layered hexagonal GaN co-doped with 8.33 cat% Mg and 4.17 cat% Ta, held flat, relaxed lattice parameters and positions (zero stress), one Ga$_{42}$Mg$_{4}$Ta$_{2}$N$_{48}$ SQS, no configurational averaging; r²SCAN (remark: not checked against measurements); unit-cell dimension a: 3.336 angstrom; lattice constant c: 4.699 angstrom
β-Si$_{3}$N$_{4}$, Hf incorporated on the Si sublattice paired with O incorporated on the N sublattice (Hf$_{\mathrm{Si}}$–O$_{\mathrm{N}}$), charge 0, spin 1/2, on the N site with 3 Si at a mean 1.73 Å, about Cs symmetry, nucleus: N with 3 Si at 1.73 to 1.75 Å, 3.21 Å from the atom with the most spin; PBEsol on HSE06 geometries (remark: this charge is never the stable one); ¹⁴N Fermi contact hyperfine constant: 19.6 MHz; ¹⁴N anisotropic hyperfine constant b (A∥ = a + 2b): 1.19 MHz; ¹⁴N nuclear quadrupole coupling constant: -2.02 MHz; net unpaired spin inside the atomic Voronoi polyhedron: 0.044 electrons
oxidative addition reaction Pt(CH$_{2}$CHCH$_{2}$)$_{2}$ + SiH$_{4}$ → PtH(CH$_{2}$CHCH$_{2}$)$_{2}$(SiH$_{3}$) in the gas phase; ωB97M-V//ωB97X-D3(BJ) (remark: this method missed its lab check on transition metals' reaction enthalpies); enthalpy change of the reaction at 298 K: -12.0 kJ/mol; Δ$_{r}$G(100 °C, 1 bar): 37.1 kJ/mol; Δ$_{r}$G(200 °C, 1 bar): 50.6 kJ/mol; Δ$_{r}$G(300 °C, 1 bar): 64.0 kJ/mol; Δ$_{r}$G(400 °C, 1 bar): 77.2 kJ/mol
amorphous In-Ga-Zn oxide (In:Ga:Zn = 2:3:1), O atom (bonded to 1 In and 2 Ga; 2.53 Å from the defect) at an O vacancy (charge +2; the missing O was bonded to 2 In and 1 Ga; nearest metals In at 1.7 Å, Ga at 2.1 Å, In at 2.5 Å, Ga at 2.8 Å and Zn at 3.0 Å); r²SCAN (remark: such values missed their lab check; a learned potential made the glass; includes a lasting rearrangement of the glass); ¹⁷O quadrupole coupling C_Q (eQV_zz/h): 6.73 MHz; quadrupole asymmetry parameter η: 0.26
SiH3CH3 adsorbed on Ru/Si-terminated CsCl-type RuSi(110) precovered with 8.2 CH3 per nm², 0.97 nm² cell; RPBE//rev-vdW-DF2 (remark: a rough estimate, and no saddle; the path's top lies elsewhere); penetration barrier through the adlayer, relative to the gas-phase molecule: 1.61 eV
bare (110)-oriented GaAs substrate, etch step (*As)2(*AsBr)GaBr → the surface without it + GaBr(g) (GaBr leaving; once the site has reacted with 1 Br2), in-plane cell area of 1.35 nm²; r²SCAN+rVV10 (remark: its k-points omit Γ, so the gap may be too wide); energy of the highest occupied state of the initial slab, referenced to vacuum: -5.90 eV; lowest unoccupied level of the slab relative to the vacuum level before reaction: -4.21 eV; E$_{HOMO}$ of the reacted slab (E$_{vac}$ = 0, any gas product removed): -5.62 eV; position of the slab's lowest empty electronic level after the step and loss of any gaseous product (vacuum level set to zero): -4.21 eV
the reaction H2O2* → OOH* + H* on Ir(111) precovered with 7.8 Cl per nm², 1.03 nm² cell; r²SCAN+rVV10//rev-vdW-DF2 (remark: the same calculation in rev-vdW-DF2 missed its lab check on clean surfaces' barriers; the layer rearranges into a higher form than its reference, and a lower one may exist; the search may have missed a lower arrangement of the layer; a reactant or product has no intact minimum); E$_{a}$ from the adsorbed reactant: 1.10 eV; transition-state energy relative to the gas-phase reactant: 0.30 eV; transition-state energy relative to that on the clean surface, both referenced to the gas phase: 0.52 eV
Au₁ on 1.5% biaxially strained (tensile) monolayer MoS$_{2}$; r²SCAN+rVV10; shortest adatom–S bond length at the saddle point of the hop with the lowest activation energy: 2.59 angstrom; height h at the TS of the most favorable hop, above the top atom of the clean surface: 1.99 angstrom; net Bader charge at the saddle point of the lowest-energy hopping path: 0.03 e; abs(m$_{s}$) of the adatom from Hirshfeld partitioning, saddle point of the lowest-barrier hop: 0.53 μB
splitting of chemisorbed AlFI into adsorbed AlF and an iodine adatom on Al-terminated Ni$_{2}$Al$_{3}$(10$\bar{1}$1); optB88-vdW//rev-vdW-DF2 (remark: this method puts whole depositions too far uphill); reaction energy at infinite separation of the adsorbed species: -0.49 eV
near-interfacial Si-site C in the SiO$_{2}$/4H-SiC(1$\bar{1}$00) system, site in the amorphous SiO$_{2}$ film, 1.3 Å off interface 1, CN = 4 (O); HSE06 (remark: one site in one model; one charge is only metastable; this method missed its lab check); +1/0 CTL referenced to the 4H-SiC VBM: -0.37 eV; ε(+1/0) relative to the conduction band minimum of 4H-SiC, measured downward: 3.51 eV; defect level (+1/0) above E$_{V}$ of a-SiO$_{2}$: 1.81 eV; energy from the +1/0 transition level up to the amorphous SiO$_{2}$ CBM: 5.66 eV
reaction Ni(dmap)2(g) + Si2H6(g) → NiSi2(s) + Hdmap(g) + CH3N(CH3)CH2C(CH3)O(g) + 3 H2(g), Hdmap: 1-dimethylamino-2-propanol, dmap: 1-dimethylamino-2-propoxide; CCSD(T) with measured sublimation enthalpies and rev-vdW-DF2's formation energy of the solid; ΔH_298K for the reaction: -1.10 eV
bilayer of ZrSSe (Se-Zr-S from the bottom) on ZrSSe (S-Zr-Se from the bottom) sliding from AbC AcB to AbC BaC stacking, atomic planes listed from the bottom, A/B/C for anions and a/b/c for cations; LDA (remark: not checked against measurements); monolayer C$_{11}$^2D: 74.7 N/m; monolayer C$_{12}$^2D: 15.0 N/m
molybdenum phosphide (MoP) (P$\bar{6}$m2), (10$\bar{1}$0) surface plane, WC-type, 16.8 Å thick slab, relaxed (1×1) surface cell, cleaved between atomic layers 1.87 Å apart, one face P-terminated and the other Mo-terminated; r²SCAN (remark: r2SCAN probably overstates the clean faces' magnetism); vacuum work function (on the side cut with P outermost): 5.39 eV; vacuum work function (on the side cut with Mo outermost): 4.80 eV
gaseous RhHCl3F; ωB97M-V//ωB97X-D3(BJ) (remark: the singlet is spin-contaminated, so the true gap may be twice this; a species has a lower, rearranged form); ΔE(triplet → singlet): 6.2 kJ/mol
hydroxylated α-cristobalite SiO$_{2}$(101) (single silanols, 4.9 OH/nm²), O atom (in C4H12NO3Si; bonded to O and C) of the adsorbed product of the step O-SiMe2(NMe2)* + O3 → O-SiMe(NMe2)(OOOMe)* (earlier: SiMe2(NMe2)2 binds at O-H and loses NMe2 as HNMe2), adsorption density 0.61 nm⁻²; r²SCAN ΔSCF on r²SCAN+rVV10 geometries (remark: its lab check passed, but had no case like this; the product may have lower forms; less sure, as electrons probably drifted into a level that the hole pulls down); O 1s core-level binding energy (CLBE, from the surface's pre-adsorption vacuum level, aligned to one measured peak): 539.44 eV; XPS chemical shift of O 1s from the substrate component: 1.47 eV; core-hole screening contribution to the O 1s BE shift relative to the substrate signal: -0.23 eV
pristine Mo(110) slab, band of the bend of SiH bonded to three Mo (the higher in wavenumber of 2 such; 2 modes per cell) at the reacting site after the step Si2H6 → SiH3* + SiH3*, simulation cell of 1.1 nm²; rev-vdW-DF2 (remark: not checked against measurements; the product may have lower forms); absolute IR intensity A per cell (E-field perpendicular to the surface): 0.0 km/mol